Calculated properties

With DD-r²SCANH with spin-orbit coupling, we obtain for monoclinic MgZn2Te3 (magnesium zinc telluride) (#9) an excess of the smallest direct bandgap over the fundamental bandgap at the DD-r2SCANH level of 0.00 eV. Calculations on orthorhombic Y4PtTe (yttrium platinum telluride) (#62) with DFT-r2SCAN yield an E_form of -1.0 eV atom⁻¹. Calculations on CsAgO (I4/mmm) with r²SCAN, of the electrons alone, at long wavelengths yield a birefringence of 0.186 and a real part of the refractive index of 1.915. Calculations on CoMoTeO6 (P21212) with r²SCAN+U+rVV10 yield an exfoliation energy (E_exf) of 34.2 meV/Å² and an exfoliation energy E_exf (dispersion term omitted) of 14.9 meV/Å². With r²SCAN+rVV10, we obtain for tetragonal BiAsO4 (bismuth arsenate) (#88) a G of 46 GPa and an E of 125 GPa. Calculations on tetragonal Ag2MgGeS4 (#82) with DFT-HSE06 yield a computed min. direct gap of 2.45 eV. With DFT-r2SCAN, we obtain for the (221) surface of ZrZn (Pm-3m) a vacuum work function of 3.7 eV. Calculations on triclinic Cu2ZnSiSeS3 (#1) with DD-r²SCANH with spin-orbit coupling yield a computed electronic band gap of 2.9 eV. With r²SCAN+U, we obtain for triclinic Zr2MoO6 (zirconium molybdenum oxide) (#2) (remark: without scattering by spins) an a-axis lattice thermal conductivity κ_lat at 300 K (r2SCAN+U, phonon BTE) of 23.12 W m-1 K-1, a κ_lat,b (300 K, BTE, r²SCAN+U) of 13.64 W m-1 K-1, a c-axis lattice thermal conductivity at 300 K from the Boltzmann transport equation with r2SCAN+U of 17.15 W m-1 K-1, a r2SCAN+U Boltzmann-transport lattice thermal conductivity κ_l along the highest-κ direction at 300 K of 23.12 W m-1 K-1 and an average lattice thermal conductivity of the isotopically pure crystal at 300 K (BTE, r2SCAN+U) of 18.11 W m-1 K-1. With HSE06 (on a learned potential's structures, which DFT didn't relax again where its forces were small, with any size correction from that potential's own relaxations, and in HSE06's lattice), we obtain for Cu2SnBr6 (R-3) (ion: Cu, by: vacancy, directions: 1) (remark: here with no correction for the supercell's size) an activation energy for copper migration by the vacancy mechanism along the most favourable path, calculated with HSE06 of 0.24 eV. Calculations on hexagonal intermetallic Mg2ZnAl3 (#194) with DFT-r2SCAN yield a density of 3.03 g/cm^3, a decomposition energy (negative if stable) of 8 meV per atom, a cohesion energy of 2.65 eV atom⁻¹ and a total density of states (TDOS) at E_F of 0.38 per eV per atom. With Boltzmann equation in the hybrid HSE06, we obtain for triclinic CuZn2V2O8 (copper zinc vanadium oxide) (#2) (remark: without scattering by spins) a maximum-to-minimum directional phonon thermal conductivity ratio at 300 K from HSE06 of 1.97, a phonon thermal conductivity κ_ph at 300 K in the direction of poorest heat conduction, calculated with HSE06 of 3.62 W m-1 K-1 and a HSE06-BTE ⟨κ_l⟩ at 300 K of 5.52 W m-1 K-1. With G0W0@r²SCAN (with r²SCAN's spin-orbit coupling added), we obtain for orthorhombic CaSn2O5 (calcium tin oxide) (#63) a computed spin-orbit-corrected G0W0 minimum direct gap of 3.90 eV and a computed G₀W₀+SOC gap difference E_g(direct) − E_g(fundamental) of 0.06 eV. With DFT-r2SCAN, we obtain for hexagonal ZrN (zirconium nitride) (#194) a magnetic moment per atom of 0.0 μ_B/atom. With DFT-r2SCAN, we obtain for orthorhombic intermetallic MnFeGa (#62) an incompressibility of 126 GPa. With r²SCAN+rVV10, we obtain for trigonal MgBe2As2 (magnesium beryllium arsenide) (#164) an E_form of -0.4 eV atom⁻¹. Calculations on monoclinic SrBiO3 (strontium bismuth oxide) (#14) with r²SCAN's bands fitted to HSE06's (with spin-orbit coupling) yield a HSE06+SOC band gap of the bands used of 1.23 eV. With a photodiode's simulation (drift-diffusion, with HSE06's gap and AMSET on r²SCAN's bands), we obtain for monoclinic Nb3Se5Br7 (#11) a photodiode 3 dB bandwidth of 0.38 GHz, a bandwidth × quantum efficiency of 0.38 GHz, a J_sat of 17.5 A/cm² and a QE (λ = 355 nm) of 100 %. With phonons alone in r²SCAN, at 300 K, we obtain for orthorhombic BaNi2Ge (barium nickel germanide) (#59) an electron mean free path λ at 300 K (r2SCAN, with any SOC correction) of 10.6 nm and a resistivity due to electron-phonon scattering at 300 K of 19.66 uOhm cm. With DFT-r2SCAN, we obtain for orthorhombic ScGaO3 (scandium gallium oxide) (#62) a LTC in the direction of easiest heat flow at 300 K from the phonon Boltzmann equation at the r2SCAN level of 5.41 W m-1 K-1. With DFT-r2SCAN, we obtain for hexagonal intermetallic CaPd5 (#191) a G of 53 GPa and an E of 139 GPa. With DFT-r2SCAN, we obtain for trigonal Ca3Al4Si6 (calcium aluminum silicide) (#164) an E_form of -0.4 eV atom⁻¹. With DD-r²SCANH with spin-orbit coupling, we obtain for tetragonal MgBeSe2 (magnesium beryllium selenide) (#122) an excess of the smallest direct bandgap over the fundamental bandgap at the DD-r2SCANH level of 0.00 eV. Calculations on hexagonal intermetallic AcHgTl (#186) with r²SCAN+rVV10 yield an E_form of -0.6 eV atom⁻¹.